Simulation summary

formula; system; method; remark; optical permittivity perpendicular to c; optical permittivity along c
wurtzite Al0.75Sc0.25N doped with 12.5% La on the cation sites; relaxed lattice parameters and positions (zero stress), one Al30Sc12La6N48 SQS, no configurational averaging; DFT-LDA; the same calculation in r2SCAN+rVV10 missed its lab check; 5.98; 6.16
wurtzite-type GaN with lithium substituted on 8.33% and silicon on 16.7% of the cation sites; relaxed lattice parameters and positions (zero stress), one Ga36Si8Li4N48 SQS, no configurational averaging; r2SCAN meta-GGA; the same calculation in r2SCAN+rVV10 missed its lab check; 5.10; 5.24
wurtzite GaN doped with 16.7% Gd on the cation sites; (0001) film, equibiaxial strain -3%, one SQS realization, cell contents Ga40Gd8N48; r2SCAN meta-GGA; the same calculation in r2SCAN+rVV10 missed its lab check; 5.74; 6.03
wurtzite-type AlN with calcium substituted on 25% and tantalum on 12.5% of the cation sites; relaxed lattice parameters and positions (zero stress), one Al30Ca12Ta6N48 SQS, no configurational averaging; r2SCAN meta-GGA; the same calculation in r2SCAN+rVV10 missed its lab check; 5.04; 5.22
wurtzite-type AlN with boron substituted on 4.17% and lutetium on 4.17% of the cation sites; relaxed lattice parameters and positions (zero stress), one Al44B2Lu2N48 SQS, no configurational averaging; r2SCAN meta-GGA; the same calculation in r2SCAN+rVV10 missed its lab check; 4.34; 4.51
wurtzite-type AlN with calcium substituted on 8.33% and germanium on 8.33% of the cation sites; relaxed lattice parameters and positions (zero stress), one Al40Ca4Ge4N48 SQS, no configurational averaging; DFT (PBEsol); the same calculation in r2SCAN+rVV10 missed its lab check; 4.85; 5.05
wurtzite-type GaN with zinc substituted on 6.25% and molybdenum on 2.08% of the cation sites; relaxed lattice parameters and positions (zero stress), one Ga44Zn3MoN48 SQS, no configurational averaging; HSE06 hybrid DFT; the same calculation in r2SCAN+rVV10 missed its lab check; 5.28; 5.46
wurtzite-type AlN with calcium substituted on 4.17% and tantalum on 2.08% of the cation sites; relaxed lattice parameters and positions (zero stress), one Al45Ca2TaN48 SQS, no configurational averaging; r²SCAN+rVV10; this method missed its lab check; 4.36; 4.57
wurtzite Al0.67Sc0.33N with Hf on 12.5% of the cation sites and compensating vacancies on 4.17% of the cation sites; stress-free, one quasi-random Al24Sc16Hf6N48 cell; HSE06 hybrid DFT; the same calculation in r2SCAN+rVV10 missed its lab check; 5.05; 5.38
wurtzite Zn0.67Mg0.33O doped with 8.33% Ca on the cation sites; relaxed lattice parameters and positions (zero stress), one Zn28Mg16Ca4O48 SQS, no configurational averaging; DFT (PBEsol); the same calculation in r2SCAN+rVV10 missed its lab check; 3.97; 4.05
wurtzite-type GaN with strontium substituted on 25% and hafnium on 25% of the cation sites; relaxed lattice parameters and positions (zero stress), one Ga24Sr12Hf12N48 SQS, no configurational averaging; HSE06 hybrid DFT; the same calculation in r2SCAN+rVV10 missed its lab check; 5.50; 5.59
wurtzite AlN doped with 16.7% Gd on the cation sites; (0001) film, equibiaxial strain +1%, one SQS realization, cell contents Al40Gd8N48; r²SCAN+rVV10; this method missed its lab check; 4.86; 4.97
wurtzite GaN with Sc on 50% of the cation sites; stress-free, one quasi-random Ga24Sc24N48 cell; HSE06 hybrid DFT; the same calculation in r2SCAN+rVV10 missed its lab check; 5.45; 5.66
w-AlN:Y with Y at 8.33% of cation sites, filling adjacent (0001) cation layers successively; Al44Y4N48 periodic cell, no epitaxial constraint, relaxed lattice; DFT-LDA; the same calculation in r2SCAN+rVV10 missed its lab check; 4.85; 4.93
wurtzite Al0.75Sc0.25N doped with 25% Ga on the cation sites; relaxed lattice parameters and positions (zero stress), one Al24Sc12Ga12N48 SQS, no configurational averaging; DFT (PBEsol); the same calculation in r2SCAN+rVV10 missed its lab check; 5.50; 5.74
wurtzite Al0.75Sc0.25N carrying Be on the cation sublattice at 4.17% site occupancy and O on the anion sublattice at 4.17% site occupancy; relaxed lattice parameters and positions (zero stress), one Al34Sc12Be2N46O2 SQS, no configurational averaging; r²SCAN+rVV10; this method missed its lab check; 4.71; 4.94